First-principles data

r²SCAN run on TiYS3 (Cmcm, #63) finished: V/N = 19 Å³ per atom
r2SCAN+rVV10 run on SnCs2I2Br4 (Imm2, #44) finished: V/N = 38 Å³ per atom
r²SCAN run on Zn4AgRh3 (P4/mmm, #123) finished: V/N = 14 Å³ per atom
r2SCAN+U run on Na2Co3Al2O8F (P3m1), no spin finished: V/N = 11 Å³ per atom